DFT-HSE06 run on zirconium palladium silicide (ZrPdSi) in Pnma, no. 62, point defect Mn_Pd, 1 in 8 (remark: doubtful: it includes the strain energy of another functional's geometry) finished: ΔE_sub = 1.55 eV
DFT-HSE06 run on Rb2BaSn2Se4 in C2/m finished: calculated direct gap Eg,dir = 1.241 eV
DFT-r2SCAN run on TaNbCu2Al2 in Amm2, neutral Al-on-Cu antisite (site 2 of 3), 36-atom cell, from the pure elements finished: E_f = -0.07 eV
DFT-HSE06 run on monoclinic Ga2S3, point defect Re_Ga (site 2 of 2), 1 in 12 finished: calculated width of the largest electronic gap close to EF = 1.662 eV, calculated energy of the lowest unoccupied state relative to the highest occupied state = 1.662 eV [measured: undoped Ga2S3 (Cc): band gap = 3.2 eV]
DFT-r2SCAN run on rubidium copper carbide (RbCuC2) in P4_2/mmc, no. 131, point defect Sr_Rb, 1 in 8 finished: calculated width of the largest electronic gap close to EF = 1.859 eV, calculated energy of the lowest unoccupied state relative to the highest occupied state = 0.000 eV
PBEsol+DMFT run on Hf-Co-Pt compound Hf6CoPt in Pm-3, no. 200 finished: calculated energy gap = 0.00 eV
DFT-HSE06 run on V-Rh compound V3Rh2 in I4/mmm, no. 139, (110) slab, 8.3 Å film finished: N(E) within ~0.2 eV of EF = 0.918 states/eV per atom
r2SCAN+D3(BJ)-ATM+SOC run on Au-Cu-Sn compound AuCu5Sn6 in R-3, no. 148, (11-20) slab, 7.2 Å film finished: workfunction = 4.36 eV